DFT results

1. monoclinic HfO2 (P21/c), Ta–S defect pair (Ta_Hf–S_O), charge 0, spin 1/2, on the O site with 3 Hf at a mean 2.08 Å, about C1 symmetry, nucleus: Hf with 7 O at 2.04 to 2.23 Å, 3.49 Å from the atom with the most spin: DD-PBE0 on HSE06 geometries (remark: hardly checked against measurements for such a metal; the isotropic part lacks core polarization) ¹⁷⁷Hf isotropic hyperfine parameter a_iso 13.6 MHz, ¹⁷⁷Hf dipolar HFC A_dip (A∥ = A_iso + 2A_dip) -0.44 MHz